DFT results

HSE06+D3(BJ) gives In4Se5S in Cm (+2.4% uniaxial strain along [010]) a volume of 24.4 Å³ per atom. r2SCAN+D3(BJ) gives Mg2Al2S3Te2 in P-3m1 (-0.8% biaxial strain in the (0001) plane) an energy relative to the unstrained cell of 1.154 meV/atom and a mean in-plane stress, positive in tension of -0.986 GPa.